Computed values

Task: estimate the HSE06 + spin-orbit coupling result for free carriers (electrons) in CrGa4 (Im-3m).
Answer: thermopower at 900 K for a doping level of 1e+18 cm⁻³ 23 μV/K, thermopower at 900 K for a doping level of 1e+19 cm⁻³ 21 μV/K, thermopower at 900 K for a doping level of 1e+20 cm⁻³ 1 μV/K and thermopower at 900 K for a doping level of 1e+21 cm⁻³ -49 μV/K